Simulation summary

When an O atom (bonded to 3 Ga; 3.60 Å from the defect) at interstitial H (charge +1; as a hydroxyl; nearest metals Ga at 2.4 Å, Zn at 2.5 Å, Zn at 2.5 Å, Ga at 2.6 Å and Ga at 2.8 Å) in non-crystalline Ga-Zn oxide of metal composition Ga:Zn = 5:1 is calculated with r²SCAN (remark: not checked against measurements; a learned potential made the glass; without the cell's charged background, about 0.2 eV higher per unit of positive charge; with the core hole its sign may differ), the initial-state O 1s core-level shift (CLS) from the mean O binding energy in the defect-free film is 0.09 eV and the initial-state contribution to the O 1s binding energy shift, referenced to the same atom with no defect present is 0.08 eV.
We ran HSE06 on Na incorporated on the Zn sublattice next to Ag incorporated on the Zn sublattice (Na_Zn–Ag_Zn) in wurtzite ZnO (charge -1, spin 1/2, about Cs symmetry, nucleus: O with 3 Zn at 1.94 to 1.95 Å and 1 Ag at 2.26 Å, 2.26 Å from the atom with the most spin, mean of 2 alike) (remark: sensitive to the k-mesh; the sign means little, as η is near 1) and found that its e²qQ/h for ¹⁷O is -0.98 MHz and its quadrupole asymmetry parameter is 0.93.
When the reaction CoF* → Co* + F* on Co/Si-terminated CoSi2(110) is calculated with optB88-vdW//rev-vdW-DF2 (remark: this method puts whole depositions too far uphill), the ΔrE for separately adsorbed species is -2.30 eV.
When a Ta monomer on Al(100) is calculated with transition-state theory on PBEsol (remark: the same calculation in r2SCAN+rVV10 missed its lab check on barriers; the adatom is metastable, as it's lower once it enters or rearranges the surface; the prefactor is assumed, and may be tenfold off), the per-path rate constant for adatom exchange with a surface atom at 25 °C is 1.3e+11 s⁻¹ and the per-path rate constant for adatom exchange with a surface atom at 100 °C is 3.6e+11 s⁻¹.
We ran r²SCAN on migration of the Pd interstitial in hexagonal AlTi2C (No. 194) and found that its magnetic moment of Pd at the transition state is 0 μ_B, its saddle-point relaxation volume is 12.3 Å^3, its minimum Pd-Al distance at the transition state is 2.27 angstrom and its minimum Pd-Ti distance at the transition state is 2.57 angstrom.
When amorphous Al2O3 with 7.2 HCl nm⁻² adsorbed on the clean surface (surface area of 1.11 nm² per cell) is calculated with r²SCAN+rVV10 (remark: a rebuilt layer, which a real surface needn't reach; from a provisional projection; one patch of a glass that a learned potential made), the average ICOHP per intact O–Al backbond prior to modification, for raised surface O coordinated to 1 added H is -6.84 eV.
When the etch reaction BaF2(s) + 2 C2H6(g) → Ba(C2H5)2(g) + 2 HF(g) of periodic bulk crystal of BaF2 (Fm-3m) is calculated with RPBE//r²SCAN+rVV10 (remark: only r2SCAN+rVV10 has a lab check's verdict), the overall energy of reaction per atom etched is 8.62 eV.
When a near-interface Ga dangling bond (3 × N back bonds) with SH added, SiO2 on polar GaN faces (Ga-face GaN(0001)/SiO2, interface no. 1, 0.7 Å on the GaN side) is calculated with r²SCAN (remark: one site in one model; a lower structure may be missing; the passivant also bonds to other atoms; a nearby site is lower; a lower state of another sort isn't counted; its depth differs with its charge; the same calculation in HSE06 missed its lab check), the thermodynamic charge transition level ε(+2/0) referenced to the GaN valence band maximum is 0.45 eV.
When a vacancy on the O sublattice next to Mg incorporated on the Hf sublattice (V_O–Mg_Hf) in baddeleyite-type HfO2 (O site surrounded by 3 Hf atoms averaging 2.08 Å away, m_tot(q = 0) = 0 μB, m_tot(q = -1) = 1 μB, q = 0 not in its ground-state configuration) is calculated with r²SCAN (remark: this method missed its lab check), the transition level ε(0/−1) measured from the VBM is 3.60 eV and the transition level ε(0/−1) measured down from the CBM is 0.98 eV.
When an O atom (neighbours Zn at 1.96 Å (which has 4 O), Zn at 1.99 Å (4 O), Zn at 2.00 Å (4 O), In at 2.12 Å (5 O)) in amorphous In-Zn oxide (In:Zn = 1:5) (defect-free, quenched sample 5, 1 eV broadening, energy scale calibrated to ZnO's measured peak) is calculated with r²SCAN with a full core hole (remark: such values missed their lab check; a learned potential made the glass), the photon energy at which the O K-edge absorption cross section first reaches 0.25 Mb is 531.78 eV, the center of gravity of the O K-edge absorption from 528 to 548 eV is 538.74 eV, the energy of the 1st of 2 peaks in the oxygen K-edge X-ray absorption spectrum is 534.5 eV and the energy of the 2nd of 2 peaks in the O K-edge XANES is 539.3 eV.
We ran ωB97X-D3(BJ) on the formation of Si(CH3)3(N(CH3)2) and SiH3CH3 from Si(CH3)4 and SiH3N(CH3)2 by gas-phase ligand exchange and found that its Si–C interatomic distance for the bond that reacts in the first reactant is 1.88 angstrom, its Si-C Mayer BO (reacting bond, reactant 1) is 1.12, its Hirshfeld partial charge on the Si atom of the first reactant is 0.39 e, its bond distance d(Si–N) (reactant 2, reacting bond) is 1.72 angstrom, its MBO of the reacting Si–N bond in reactant 2 is 1.11 and its Si Hirshfeld charge (reactant 2) is 0.34 e.
When antipolar orthorhombic Pbca Hf0.5Zr0.5O2 with an uncompensated oxygen-vacancy concentration of 1.56% of O sites (on a (111) polar-phase template at +2% epitaxial strain, in its own energetically favored orientation, one Hf16Zr16O63 quasirandom configuration) is calculated with LDA (remark: not checked against measurements), the energy relative to the polar orthorhombic Pca2_1 film is -10.0 meV per formula unit.
When the gas-phase protolysis MoO2(acac)2 + HI → MoO2(acac)I + Hacac (Hacac: acetylacetone (enol), acac: acetylacetonate) is calculated with transition-state theory with Eckart tunneling on PBE0-D3(BJ)//ωB97X-D3(BJ) (remark: the same calculation in ωB97M-V missed its lab check on rates), the log10 k at 100 °C (high-pressure limit, k in cm³ molecule⁻¹ s⁻¹) is -19.9, the log10 k at 200 °C (high-pressure limit, k in cm³ molecule⁻¹ s⁻¹) is -18.7, the log10 k at 300 °C (high-pressure limit, k in cm³ molecule⁻¹ s⁻¹) is -17.9 and the log10 k at 400 °C (high-pressure limit, k in cm³ molecule⁻¹ s⁻¹) is -17.3.
We ran TASK on r²SCAN geometries on cubic ZnS (F-43m) with a 1.56% Ga fraction on the Zn sublattice (4.0×10²⁰ cm⁻³) (neutral dopants arranged periodically, fixed undoped r2SCAN cell, without spin-orbit interaction) (remark: not checked against measurements) and found that its computed mean energy of the minority-spin Ga s level in the gap (above the valence band edge) is 3.81 eV, its computed bottom of the minority-spin Ga s level in the gap (above the valence band edge) is 3.59 eV, its computed top of the minority-spin Ga s level in the gap (above the valence band edge) is 3.85 eV, its filling of the minority-spin Ga s level in the gap is 0.0 % and its share on Ga of the minority-spin Ga s level in the gap is 43 %.
When the first transition structure for solution-phase (water) oxidation of the Zn–Te linkage of Zn(OH)(H2O)2–TeH, a cluster model of ZnTe, by H2O2 (3 further explicit waters, etchant at 1 mol/L, multistep oxidation; at this point: Zn-O forms and H transfer) is calculated with B3LYP-D4/C-PCM, the r(Zn–Te_leaving) is 2.606 angstrom, the magnitude of the imaginary wavenumber is 104 1/cm, the r(Zn–O, forming) is 2.495 angstrom and the bond angle between the attacking and departing groups is 97 °.
When the reaction Si3H8* → SiH3SiHSiH3* + H* on Si-terminated NbSi2(10-12) precovered with 6.5 Br per nm² (1.53 nm² cell) is calculated with optB88-vdW//rev-vdW-DF2 (remark: not checked against measurements; the surface itself rearranges; an adsorbed state may be short-lived; the layer rearranges into a higher form than its reference, and a lower one may exist), the ΔrE for separately adsorbed species is 0.29 eV.
We ran r²SCAN+rVV10 on CH4 adsorbed on bare IrO2(110) (coverage 0.83 per nm², intact) (remark: the thin slab distorts) and found that its shortest bond from adsorbate C to surface Ir is 2.47 angstrom, its shortest bond from adsorbate H to surface Ir is 1.86 angstrom and its largest change in C–H bond distance upon adsorption is 0.055 angstrom.
When subsurface interstitial N under the Si-terminated hexagonal MoSi2(10-11) surface (the most weakly bound atom of an adsorbed layer of 9.8 N atoms/nm² (7 per cell), with the others left on the surface, most stable site 2.15 to 4.3 Å deep) is calculated with rev-vdW-DF2 (remark: the layer reconstructs the surface, and other reconstructions may be lower; a whole plane shifted sideways, so it may depend on the slab's size), the max. host atom displacement (combined effect of all N in the cell) is 1.59 angstrom and the host-lattice strain energy per cell due to all N atoms is 6.67 eV.
When trigonal Al3Ni2(11-20) surface (No. 164) (D5₁₃, relaxed 1×1 cell, 16.0 Å slab, Ni-Al terminated on both surfaces, cut plane between layers 2.00 Å apart, Al located 2.01 Å under the topmost atom) is calculated with r²SCAN, the atomic displacement along the outward surface normal from the bulk-truncated position is 0.03 angstrom, the lateral atomic relaxation from the bulk-truncated position is 0.00 angstrom, the partial charge from Bader analysis is 1.75 e and the nearest Al–Ni separation is 2.431 angstrom.
When W incorporated on the Zr sublattice (W_Zr) in baddeleyite (ZrO2) (charge +1, spin 1/2, about C1 symmetry, nucleus: O with 1 W at 1.91 Å and 2 Zr at 2.18 to 2.21 Å, 1.91 Å from the atom with the most spin) is calculated with r²SCAN on HSE06 geometries (remark: in a test radical the isotropic part was over 25% off the all-electron value), the ¹⁷O hyperfine coupling (Axx + Ayy + Azz)/3 is -0.58 MHz and the anisotropic ¹⁷O hyperfine coupling constant b (A∥ = a + 2b) is -6.12 MHz.
When Ru incorporated on the Ga sublattice (Ru_Ga) in luzonite Ga0.75Al0.25As (ordered alloy, at the chemical-potential limit that minimizes the defect formation energy, μ_Ru = -0.6 eV and μ_Ga = -0.53 eV referenced to the elements) is calculated with r²SCAN with HSE06 band edges (remark: not checked against measurements), the formation energy in the +2 charge state with the Fermi level at the valence band maximum is 2.26 eV, the formation energy in the +1 charge state with the Fermi level at the valence band maximum is 1.67 eV, the formation energy in the 0 charge state with the Fermi level at the valence band maximum is 2.46 eV, the formation energy in the -1 charge state with the Fermi level at the valence band maximum is 3.67 eV, the formation energy in the -2 charge state with the Fermi level at the valence band maximum is 5.27 eV and the defect formation energy at mid-gap is 2.46 eV.
When gaseous Y(OH)(OEt)2⁻ (doublet, anion of: diethoxo(hydroxo)yttrium) is calculated with ωB97X-D3(BJ), the central atom–ligand distance d(Y–O) is 2.068 angstrom, the smallest O–Y–O bond angle is 109 ° and the maximum bond angle θ(O-Y-O) is 111 °.
We ran r²SCAN+rVV10 on a cluster of 2 In atoms on the bare InP(110) surface (lowest-energy geometry found, no chemical reaction with the support) (remark: this method missed its lab check; the flat form isn't level) and found that its energy gain per atom on clustering of isolated adatoms (positive if clustering is favorable) is 0.11 eV, its energy cost of splitting off one atom as an isolated adatom is 0.22 eV and its binding energy per atom relative to free atoms (positive = bound) is 2.23 eV.
When the vapor-phase ligand metathesis of SnCl2 with AlI3 giving SnClI and AlClI2 is calculated with PBE0-D3(BJ)//ωB97X-D3(BJ) (remark: not checked against measurements), the ΔHr(T = 298 K) is -22.9 kJ mol⁻¹.